{"compound": "Zn3PbSn2As3P3", "space_group": "No. 25", "method": "PET-MAD-S 1.6 (machine-learned potential)", "energy of mixing from Zn3PbSn2P6 and Zn3PbSn2As6 in the P-4m2 structure [meV/atom]": 3.264}